DFT results

| Formula | Space group | Case | Functional | Remark | Result |
|---|---|---|---|---|---|
| *CH2CHCH2 → *CH2CHCH + *H on the Co/Si-terminated CoSi(100) facet | - | - | RPBE//rev-vdW-DF2 | not checked against measurements | reaction energy (each species adsorbed separately) 0.59 eV |
| O2 interstitial in amorphous In-Ga oxide with a cation ratio of In:Ga = 1:2 | - | site: beside a void, species at charge 0: triplet O2, metal bonds: In at 2.61 Å for one O and none for the other, Fermi level: CBM, reference: O2 gas | HSE06 (relaxed in HSE06) | a learned potential made the glass; not checked against measurements, and a related check on crystals missed; without dispersion; one site in one model | formation energy (charge 0) 0.98 eV; formation energy (charge -1) 0.19 eV; formation energy (charge -2) -0.43 eV |
| 4H-SiC with a nitrided SiO2 dielectric on its polar faces | - | O atom (bonded to 1 H at 1.03 Å and 1 Si at 1.58 Å with an angle of 126°; bonded to the added H; 1.5 Å into the amorphous SiO2 from the interface at the C face (000-1) of 4H-SiC) at interstitial H (charge -1; 0.7 Å into the amorphous SiO2 from the interface at the C face (000-1) of 4H-SiC) in a stack | PBEsol ΔSCF on HSE06 geometries | atoms' shifts narrowly missed their lab check; one small model of the interface; the H stays a proton, with its electrons on the stack's own atoms | core-level O 1s binding-energy shift (relative to the mean line inside the amorphous SiO2 without the defect) -1.93 eV; initial-state part of the O 1s shift (relative to the mean line inside the amorphous SiO2 without the defect) -1.44 eV; final-state (screening) part of the O 1s shift (relative to the mean line inside the amorphous SiO2 without the defect) -0.49 eV |
| gas-phase reaction BMe → B + Me | - | - | a collision-limit estimate on ωB97M-V//PBE0-D3(BJ) | not checked against measurements | log10 of an upper bound on the high-pressure rate constant in s⁻¹ (200 °C) -27.2; log10 of an upper bound on the high-pressure rate constant in s⁻¹ (300 °C) -19.6; log10 of an upper bound on the high-pressure rate constant in s⁻¹ (400 °C) -14.2 |
| methylated a-SiO2 (SiOCH model) with 2.8 Si-CH3 and 1.4 OH per nm² | - | tris(tert-butoxy)(hydroxy)silane adsorbed, cell footprint 1.45 nm² | transition-state theory on rev-vdW-DF2//r2SCAN+rVV10 | not checked against measurements; one patch of a glass that a learned potential made; the slab may have a lower form | Arrhenius activation energy of molecular desorption (250 °C) 0.89 eV; log10 of the rate constant of molecular desorption in s⁻¹ (150 °C) 9.3; log10 of the rate constant of molecular desorption in s⁻¹ (250 °C) 11.4; log10 of the rate constant of molecular desorption in s⁻¹ (350 °C) 12.7 |
| Rh2Al9 | P21/c | - | rev-vdW-DF2 | - | highest phonon frequency, without LO-TO splitting 427 cm-1; zero-point energy 0.041 eV/atom; vibrational entropy at 298 K per mole of formula units 295.0 J/(mol K) |
| transition state in the aqueous cleavage of the Hf-O bond of Hf(OH)2F-OHf(OH)3 (a cluster model of HfO2) by OH⁻ | - | 3 further explicit waters, etchant at 1 mol/L, hydrolysis; at this point: Hf-O breaks | B3LYP-D4/C-PCM | - | Hf-O distance (bond to the leaving group) 3.150 Å; magnitude of the imaginary frequency 75 cm-1 |
| tetragonal rutile SnO2 | - | interstitial gallium, at the energy minimum of the migration path | PBEsol | not checked against measurements | relaxation volume (charge +3, Fermi level at the valence band top) 10.0 Å³; relaxation volume (charge +3, Fermi level at the conduction band bottom) 35.8 Å³ |